Calculated properties

tetragonal Zn2SnSe2Te [#139], using the Cd2SnSe2Te cell parameters
functional: PBE
density of states within about 0.2 eV of the Fermi level: 0.257 states/eV per atom

rhombohedral FePtNi2 [#166], uniaxial strain ∥ [0001]: +1%
functional: PBEsol
density of states within about 0.2 eV of the Fermi level: 1.038 states/eV per atom
mean Fermi velocity: 3.299 10⁵ m/s
spin polarisation near the Fermi level: -63.06 %
largest spin moment on one atom: 2.665 μB
energy relative to the unstrained cell: 1.097 meV/atom
uniaxial stress, positive in tension: 3.063 GPa

rhombohedral PtNiSi4 [#166], at p = 2.5 GPa
functional: PBE
density of states within about 0.2 eV of the Fermi level: 0.323 states/eV per atom

alpha-Ti [P63/mmc], +2.4% biaxial strain in the (0001) plane
functional: PBE
density of states within about 0.2 eV of the Fermi level: 1.107 states/eV per atom
energy relative to the unstrained cell: 9.190 meV/atom
mean in-plane stress, positive in tension: 4.499 GPa

LaAg2In [Fm-3m], +1.5% biaxial strain in the (110) plane
functional: LAK
density of states within about 0.2 eV of the Fermi level: 0.342 states/eV per atom
mean Fermi velocity: 6.526 10⁵ m/s

cubic V6CuNi [#200]
functional: r2SCAN
density of states within about 0.2 eV of the Fermi level: 1.369 states/eV per atom

Co3ZnC [Pm-3m]
functional: LAK
density of states within about 0.2 eV of the Fermi level: 0.465 states/eV per atom
spin polarisation near the Fermi level: -53.06 %
largest spin moment on one atom: 1.679 μB

tetragonal Ca2MoFeSi2 [#115], at p = 6 GPa
functional: optB88-vdW
density of states within about 0.2 eV of the Fermi level: 0.703 states/eV per atom
spin polarisation near the Fermi level: 27.13 %
largest spin moment on one atom: 1.988 μB

orthorhombic CoAgSnSb [#31], using the CoAgGaSb cell parameters
functional: PBE
density of states within about 0.2 eV of the Fermi level: 0.688 states/eV per atom

orthorhombic MnFePtNi [#47], -1% (100) biaxial strain
functional: revPBE
remark: not the ground state
density of states within about 0.2 eV of the Fermi level: 1.158 states/eV per atom
spin polarisation near the Fermi level: 11.10 %
largest spin moment on one atom: 2.937 μB

orthorhombic NiCuAl4 [#65], using the PtCuAl4 cell parameters
functional: PBEsol
density of states within about 0.2 eV of the Fermi level: 0.357 states/eV per atom

monoclinic Co4HfZrSi4 [#12]
functional: PBE
density of states within about 0.2 eV of the Fermi level: 0.544 states/eV per atom